First-principles data

orthorhombic Ni₁₃La₁₅Er [Amm2] by DFT (PBE) (remark: 4f levels left out) → calculated gap between filled and empty bands at the mesh's k-points, which can be wider than the band gap (0 if under 0.1 eV) 0.00 eV
tetragonal CdCo₂Ti₂ [P4/mbm] by DFT (PBE) → calculated gap between filled and empty bands at the mesh's k-points, which can be wider than the band gap (0 if under 0.1 eV) 0.00 eV
MnB2O4F [P32] by r2SCAN meta-GGA → calculated gap between filled and empty bands at the mesh's k-points, which can be wider than the band gap (0 if under 0.1 eV) 1.19 eV
monoclinic V₂K₄Rb₂O₇ [Pc] by PBE+U → calculated gap between filled and empty bands at the mesh's k-points, which can be wider than the band gap (0 if under 0.1 eV) 1.42 eV